First-principles data

| formula | case | theory | remark | result |
|---|---|---|---|---|
| Sn at the coincidence interface of Ir(111) with Ti-terminated TiN(111) | one solute atom per 1.02 nm², matched at 16:13 surface cells, rotated by 13.9°, TiN strained by 0.8% and 0.8% | PBEsol | not checked against measurements; an idealized interface, with no sites tried inside the TiN | segregation energy from a substitutional site in bulk Ir (negative if bound) (most stable site) -0.38 eV |
| Mo-doped Σ9 (221)[11̄0] symmetric tilt grain boundary of fcc Ir | Ir substitutional site, 2.4 Å off the boundary plane, 1 solute/0.89 nm² | r2SCAN | this method missed its lab check | segregation energy from a substitutional site in bulk Ir (negative if bound) 0.31 eV |